Calculated properties

Compound, Space group, Case, Functional, Remark, Work function φ [eV]
ordered LaP0.8As0.2, -, "(001) thin film, thickness ≈ 11 Å, indexed as {110} in the underlying cubic cell", r2SCAN meta-GGA, -, 3.3
Cu2 Gd1 Si2(100) surface, #139, film thickness 4.0 Å, PBEsol+SOC, -, 4.1
Au1 Cu1 Sn1(110) surface, #216, film thickness 8.6 Å, TM, doubtful, 4.5
AuAsTe, C2/m, "(100) surface, 17.7 Å film", r2SCAN meta-GGA, -, 4.7
Ga1 Ir2 Ta1(100) surface, #139, film thickness 4.0 Å, GGA-PBEsol, -, 4.9
Ca3Mg3In2Ga, -, "(10-10) film, about 14 Å thick (on the ordered crystal's own axes), with Sr for the outermost Ca", HSE06 hybrid DFT, -, 2.9
Au2 Sn1 Sr3(101) surface, #123, film thickness 3.6 Å, GGA-PBEsol, -, 2.9
ErTiGe, -, "(001) film, about 8 Å thick, with La for the outermost Er", GGA-PBEsol, -, 2.4
Mg1 Mo1 Ti2, -, "(110) thin film, around 9 Å in thickness, indices relative to the ordered structure's axes, outermost Mg exchanged for Ca", GGA-PBEsol, -, 3.5
Al1 Mg1 Y1, -, "(10-10) thin film, slab thickness of about 9 Å", DFT-LDA, -, 3.7
D019 Ti3In(10-10) surface, -, film thickness 5.1 Å, v2-sregTM, -, 4.0
GeSbTe3, -, "S substituting for Te (next to 1 Ge and 2 Sb) in a sheet, 16.7% S", HSE06 hybrid DFT, doubtful, 5.4
Cr1 Ga1 Ir1 Ru1(110) surface, #216, film thickness 6.3 Å, BEEF-vdW, not the ground state, 4.8
Ag1 Al2 Au2 Ca1(11-20) surface, #164, film thickness 4.4 Å, GGA-PBEsol, -, 4.1
Cu1 O1 P1 U1(100) surface, #129, film thickness 3.7 Å, rVV10, -, 4.1
Se8 V3 W1, #8, "two-dimensional crystal, 1L nanosheet", r2SCAN+D3(BJ), -, 5.7
Ca3Ni2Ga4, C2/m, "(010) surface, 6.4 Å film", DFT-LDA, -, 3.1
Ta2 V1 W3(110) surface, #123, film thickness 4.5 Å, r2SCAN+SOC, -, 4.7
C1 Mo1 Ti1(110) surface, #109, film thickness 7.5 Å, HSE06 hybrid DFT, -, 3.5
La2 Mg1 P2, -, "(100) thin film, thickness ≈ 12 Å, indices referred to the ordered cell", HSE12s, -, 2.9
Al1 Co1 Rh2(110) surface, #225, film thickness 4.2 Å, GGA-PBEsol, -, 4.9
Pd5 Te1(010) surface, #65, film thickness 11.5 Å, DFT-LDA, -, 5.0
Ag1 Al4 Ge2 La1(10-10) surface, #166, film thickness 6.1 Å, HSE06 hybrid DFT, doubtful, 3.9
ordered Hf0.5Zr0.5STe, #12, "two-dimensional crystal, 2-layer", r2SCAN+D3(BJ), -, 5.1